Calculations on a Sr_{In} center in ordered In0.5Al0.5P in No. 115 (each chemical potential set to the energy per atom of the pure element) with rev-vdW-DF2 with HSE06 band edges (remark: not checked against measurements) yield a formation energy with the Fermi level at midgap of 0.23 eV and an equilibrium charge state for a mid-gap Fermi level of -1 e.

Calculations on a Co_{Al} center in ordered Ga0.25Al0.75P in No. 215 (atomically ordered alloy, each species in equilibrium with its pure elemental phase) with HSE (remark: a hybrid suits this metal reservoir poorly; not checked against measurements) yield a formation energy with the Fermi level at midgap of 1.28 eV, an equilibrium charge state for a mid-gap Fermi level of -1 e, an E_f(q = +1, EF = E_VBM) of 1.99 eV, an E_f(q = 0, EF = E_VBM) of 2.07 eV and an E_f(q = -1, EF = E_VBM) of 2.44 eV.

With HSE, we obtain for an O_{Se} center in rhombohedral Bi2Se3 (Wyckoff 6c, CN = 3 (Bi), d_avg = 2.85 Å, μi = μi(elemental phase)) (remark: a lower state may be missing; not checked against measurements) a formation energy with the Fermi level at midgap of -0.46 eV, an equilibrium charge state for a mid-gap Fermi level of 0.00 e and an E_f(q = 0, EF = E_VBM) of -0.46 eV.

With r2SCAN with HSE06 band edges, we obtain for Ge on Zr's site in PbZrO3 in Pbam (with the pure elements as reservoirs) (remark: not checked against measurements) a formation energy with the Fermi level at midgap of 6.18 eV and an equilibrium charge state for a mid-gap Fermi level of 0.00 e.

Calculations on a Ti_{i} center in stibnite S3Sb2 (each chemical potential set to the energy per atom of the pure element) with r2SCAN+rVV10 with HSE06 band edges (remark: a lower state may be missing; not checked against measurements) yield a formation energy with the Fermi level at midgap of -1.87 eV and an equilibrium charge state for a mid-gap Fermi level of 4 e.

With r2SCAN with HSE06 band edges, we obtain for potassium at the zinc position in magnesium zinc selenide (MgZn<sub>7</sub>Se<sub>8</sub>) in #216 (ordered alloy, Wyckoff position 4b coordinated by 4 Se atoms at 2.47 Å on average, using elemental reservoirs) (remark: not converged with the cell's size; not checked against measurements) a formation energy with the Fermi level at midgap of 1.16 eV and an equilibrium charge state for a mid-gap Fermi level of -1 e.

With r2SCAN with HSE06 band edges, we obtain for interstitial Co in Al7BN8 in Cm (an ordered alloy, with the pure elements as reservoirs) (remark: a lower state may be missing; not checked against measurements) a formation energy with the Fermi level at midgap of 2.89 eV and an equilibrium charge state for a mid-gap Fermi level of 1 e.

With r2SCAN with HSE06 band edges, we obtain for Bi on Mg's site in MgAl2O4 spinel in Fd-3m (with the pure elements as reservoirs) (remark: not checked against measurements) a formation energy with the Fermi level at midgap of 6.64 eV and an equilibrium charge state for a mid-gap Fermi level of 1 e.

Calculations on a W_{Mg} center in ordered Mg0.25Zn0.75Se in No. 215 (atomically ordered alloy, each species in equilibrium with its pure elemental phase) with rev-vdW-DF2 with HSE06 band edges (remark: not checked against measurements) yield a formation energy with the Fermi level at midgap of 5.09 eV and an equilibrium charge state for a mid-gap Fermi level of 2 e.